| formula | space group | system | method | remark | result |
|---|---|---|---|---|---|
| vacancy-ordered double perovskite Rb₂TeI₆ | P4/mnc, tetragonal | V_Rb× center, 36-atom simulation cell | DFT (r2SCAN) | - | mean outward shift of the defect site's first shell of neighbours 0.050 Å; largest shift of a host atom 0.154 Å |
| Hf₃Zr₃PdSb₂ | P31m, trigonal | Hf_Zr× center, 27-atom simulation cell | r2SCAN+SOC | - | density of states within about 0.4 eV of the Fermi level 0.608 states/eV per atom |
| ordered RhAsTe₀.₂₅Se₀.₇₅ | R3, rhombohedral | - | DFT-PBEsol | - | formation energy -0.58 eV per atom |
| PtPbAsO₆ | P312, trigonal | Oᵢ× center, 27-atom cell, chemical potentials of the pure elements | DFT-PBEsol | - | formation energy 1.49 eV |
| monoclinic TbHO₂ | - | (010) surface plane, slab thickness = 3.6 Å | DFT-PBEsol | - | largest spin moment on one atom 5.798 μB |
| La₄AsTe₃ | R3̄m, rhombohedral | (101̄0) surface plane, slab thickness = 6.4 Å | hybrid DFT (HSE06) | doubtful: it includes the strain energy of another functional's geometry | surface energy 0.92 J/m² |
| Cs₂TcCl₄I₂ | I4/mmm, tetragonal | V_Cs× center, 36-atom simulation cell | HSE12 | - | density of states within about 0.4 eV of the Fermi level 0.302 states/eV per atom |
| Nb₂Se₃ | P3m1, trigonal | two-dimensional (2D) nanosheet, 3-layer slab | rMS-RPBEl | - | density of states within about 0.2 eV of the Fermi level 0.466 states/eV per atom |
| Sc₂Mn₂CSi₂ | I4/mmm, tetragonal | - | r2SCAN+rVV10 | - | net magnetic moment 1.06 μB per atom |
| Ir3Pt | P4/mmm | (110) surface, 9.6 Å film | r2SCAN+SOC | - | work function 5.60 eV |
| NiTeO | P4/nmm, tetragonal | - | OFR2 | - | theoretical band gap 0.00 eV |
| Mg₃Pd₄Al₂ | P3̄m1, trigonal | Cd_Pd center (8-fold site), substituted fraction x = 1/16 | N12 | doubtful: it includes the strain energy of another functional's geometry | substitution energy 1.75 eV |